Within DFT-HSE06, Pb3BeSSe3 (Cm, monoclinic) is found to have a calculated direct gap Eg,dir of 2.146 eV, a shear modulus (VRH average) of 11.67 GPa, a Young's modulus E in the Hill approximation of 30.31 GPa, a νH of 0.299, a longitudinal wave velocity of the polycrystalline aggregate of 2.468 km/s and a polycrystalline shear wave velocity of 1.323 km/s.

Within DFT-HSE06, BeCu3O4 (P-43m, cubic) is found to have a V/N of 9.9 A^3/atom.

Within DFT-PBEsol, Pt5NiAu4 (P4/mmm, tetragonal) is found to have a R at 589 nm of 70.22 % and an optical constant k at λ = 193 nm of 1.468.

Within DFT-HSE06, In4SiS4 (Cc, monoclinic) (+2% uniaxial strain along [010], other dimensions held) is found to have a calculated VBM–CBM gap of 0.98 eV.

MgGa2GeN4 (Pmm2) was studied in AK13, where its electron effective mass m* equals 0.25 m_e.

Within DFT-PBEsol, Au5Sn4Bi (P3m1, trigonal) is found to have a ΔHf of -0.05 eV per atom.

Within TASK, C6H12N2O4 (P-1) (at 2 GPa) is found to have a calculated direct gap Eg,dir of 3.844 eV.

Within DFT-PBEsol, PbZn3Te4 (I-42m, tetragonal) (remark: doubtful) is found to have a relative permittivity εr (electronic contribution, averaged over directions) of 10.04 and an isotropically averaged refractive index n(λ → ∞) of 3.168.